Computed values

InGa4As2Sb3 (space group R3m) by r2SCAN meta-GGA => density of states within about 0.2 eV of the Fermi level 0.023 states/eV per atom
Ti5Ru3 (space group P4/mmm) by HISS => density of states within about 0.2 eV of the Fermi level 0.516 states/eV per atom
AgAl3 (space group Pmmn) by vdW-DF-cx => density of states within about 0.2 eV of the Fermi level 0.296 states/eV per atom
ScPdAg (space group Cmcm) by DFT (PBEsol) => density of states within about 0.2 eV of the Fermi level 0.485 states/eV per atom, shear modulus (Hill average) 38.96 GPa, Young's modulus (Hill average) 105.5 GPa, Poisson's ratio (Hill average) 0.353, longitudinal speed of sound in a polycrystal 4.513 km/s, transverse speed of sound in a polycrystal 2.149 km/s
V2CrS6 (space group C2/m) by r2SCAN+D3(BJ) => density of states within about 0.2 eV of the Fermi level 0.458 states/eV per atom, spin polarisation near the Fermi level 84.38 %, largest spin moment on one atom 2.587 μB
MoPtPdNi (space group P4mm), (110) surface, 3.8 Å film by r2SCAN meta-GGA => density of states within about 0.2 eV of the Fermi level 1.220 states/eV per atom
Mn3Ni2 (space group P4/mmm), (001) surface, 7.6 Å film by HSEsol => density of states within about 0.2 eV of the Fermi level 0.384 states/eV per atom, spin polarisation near the Fermi level -36.54 %, largest spin moment on one atom 4.008 μB
HfZrNb2Si2 (space group I4mm), (100) face, slab thickness = 3.8 Å by r2SCAN meta-GGA => density of states within about 0.2 eV of the Fermi level 1.303 states/eV per atom
Ti2GaC (space group R-3m), (11-20) face, slab thickness = 4.6 Å by HSE06 hybrid DFT => density of states within about 0.2 eV of the Fermi level 0.477 states/eV per atom
Mg2Ru2P (space group P4/mbm), (100) face, slab thickness = 6.0 Å by r2SCAN+SOC (remark: doubtful) => density of states within about 0.2 eV of the Fermi level 0.465 states/eV per atom
Mg3Y3PtSi2 (space group P-62m), (10-10) face, slab thickness = 12.4 Å by SCAN+rVV10 => density of states within about 0.2 eV of the Fermi level 0.414 states/eV per atom
LaZrPd2 (space group P4/mmm), (110) surface, 9.5 Å film by AM05 (remark: doubtful) => density of states within about 0.2 eV of the Fermi level 0.978 states/eV per atom
Pd3Se4 (space group C2/m), (110) surface, 10.9 Å film by rMS-RPBEl => density of states within about 0.2 eV of the Fermi level 0.431 states/eV per atom
Hf2ZrIn3 (space group Cmmm), (010) face, slab thickness = 6.6 Å by DFT (PBEsol) => density of states within about 0.2 eV of the Fermi level 1.052 states/eV per atom
MnFe2Ga (space group Immm), (100) face, slab thickness = 8.8 Å by DFT (PBEsol) => density of states within about 0.2 eV of the Fermi level 0.940 states/eV per atom, spin polarisation near the Fermi level 17.73 %, largest spin moment on one atom 3.727 μB
Ir2AuZn3 (space group P4/mmm), (101) surface, 11.6 Å film by DFT (PBEsol) => density of states within about 0.2 eV of the Fermi level 0.463 states/eV per atom
Rh2B, (001) film, about 8 Å thick, with Ru for the outermost Rh by HSE06 hybrid DFT => density of states within about 0.2 eV of the Fermi level 0.738 states/eV per atom
Pd8InGa2 (space group Immm), (001) face, slab thickness = 12.1 Å by HSE06 hybrid DFT => density of states within about 0.2 eV of the Fermi level 0.230 states/eV per atom
Fe3Co2Ni (space group P4mm), (110) face, slab thickness = 3.5 Å by HISS => density of states within about 0.2 eV of the Fermi level 0.120 states/eV per atom, spin polarisation near the Fermi level 98.88 %, largest spin moment on one atom 3.319 μB
BaZn2Al5 (space group Immm), (100) face, slab thickness = 8.5 Å by HSE06 hybrid DFT => density of states within about 0.2 eV of the Fermi level 0.282 states/eV per atom
ZrZn3 (space group P63/mmc), (0001) face, slab thickness = 10.8 Å by HSE06 hybrid DFT => density of states within about 0.2 eV of the Fermi level 0.458 states/eV per atom
Pd2Ni3GeSi3 (space group Amm2), (010) face, slab thickness = 10.7 Å by DFT (PBEsol) => density of states within about 0.2 eV of the Fermi level 0.406 states/eV per atom
Mg3La3Ir2Au (space group P-62m), (10-10) surface, 6.5 Å film by SOGGA => density of states within about 0.2 eV of the Fermi level 0.668 states/eV per atom
La3AlO (space group Cmcm), (100) face, slab thickness = 7.6 Å by r2SCAN meta-GGA => density of states within about 0.2 eV of the Fermi level 1.056 states/eV per atom